DFT results

According to vdW-DF2, COF2 on the bare copper (111) surface (non-dissociative adsorption, θ = 1.14 nm⁻²) (remark: the same calculation in r2SCAN+rVV10 missed its lab check) has an adsorption energy E_ads (negative = exothermic) of -0.18 eV.
At the RPBE-D3//r2SCAN+rVV10 level, EtCOOH adsorbed on bare α-Al2O3(0001) (non-dissociative adsorption, θ = 0.73 nm⁻²) (remark: at best metastable, as a reacted form is lower in r2SCAN+rVV10) shows an adsorption energy E_ads (negative = exothermic) of -1.51 eV.